Crystal & Symmetry & System & Functional & Remark & Conduction-band effective mass [m_0] \\
\hline
Li5PTe & P4/mmm, No. 123 & lattice parameters set to Li5PSe values & LDA & - & 0.45 \\
Ag2AlBSe4 & I-4 & - & r2SCAN & - & 0.16 \\
C14H16N2Te6 & P-1, No. 2 & at p = 4 GPa & HISS & - & 1.42 \\
Sb4N6S & Pnnm & - & r2SCAN & - & 0.32 \\
C7H5Br2NO2 & P-1, No. 2 & under uniaxial strain of -3% in the [001] direction & rVV10 & doubtful & 5.39 \\
C10H8N2S2 & P21/c, No. 14 & at p = 2 GPa & rVV10 & - & 1.23 \\
Au2ScAsSe4 & I-4 & - & PBEsol & - & 0.36 \\
C16H4Cl4N4 & P-1, No. 2 & (001) plane strained biaxially by +1%, remaining dimensions unchanged & HSE06+D3(BJ) & - & 4.25 \\
Al2PSb & I-42d & -0.8% uniaxial strain along [100] & r2SCAN & doubtful & 0.38 \\
delafossite AgScO2 & R-3m & - & mTASK & - & 0.61 \\
Hg3Cd3Zn2Se2Te6 & P1, No. 1 & - & r2SCAN & - & 0.05 \\
monoclinic benzene (C6H6) & - & - & r²SCAN+D3(BJ) & - & 1.42 \\
BiLi3O4 & I-42m, No. 121 & - & HSE06 & - & 0.55 \\
C4H4N8 & P21/c, No. 14 & at p = 1 GPa & rVV10 & - & 1.55 \\
AlInNa2Te4 & I-4, No. 82 & - & HSE06 & - & 0.24 \\
HfMg2GeO6 & R3, No. 146 & - & WC & - & 0.45 \\
AsOF & Cc & at 2 GPa & r²SCAN+D3(BJ) & doubtful & 0.86 \\
MgBeZn4S6 & Cm & +2% uniaxial strain along [100], other dimensions held & r2SCAN & - & 0.24 \\
Al4GaBP6 & Cm, No. 8 & uniaxially strained by +3% along [010], zero transverse strain & HSE06 & - & 0.37 \\
InAl3AsSb3 & P3m1 & - & SCAN & - & 0.08 \\
Pb3Cd2S3Se2 & R-3m, No. 166 & - & PBEsol & doubtful & 0.16 \\
C10H4Br4N2 & Cc, No. 9 & at p = 4 GPa & rVV10 & - & 2.19 \\
Ba2BiTaO6 & Pmm2 & -3% uniaxial strain along [010] & rSCAN & doubtful & 1.26 \\
C7H6ClNO2 & P-1, No. 2 & at p = 1.5 GPa & r2SCAN & doubtful & 4.41 \\
CaCsSbCl6 & P312, No. 149 & - & r2SCAN & - & 1.33 \\
Cd4SSe2Te & Pmm2 & at 2 GPa & PBEsol & - & 0.06 \\
MnLaSbO6 & P312, No. 149 & - & mBEEF & - & 1.36 \\
AlKTe2 & P42/m, No. 84 & biaxial ε_∥ = -1.5%, (001) plane & mBJ & - & 1.07 \\
LiIrSi2O6 & R3 & - & HISS & doubtful & 0.82 \\
Ti3Pb2O8 & C2/m, No. 12 & - & mBJ & - & 1.79 \\
Pt2Fe2Zr4SbAs3 & C2, No. 5 & biaxial ε_∥ = -4.5%, (100) plane & PBEsol & doubtful & 0.61 \\
MgC2 & P42/mnm, No. 136 & biaxial ε_∥ = -0.75%, (110) plane & PBEsol & - & 0.42 \\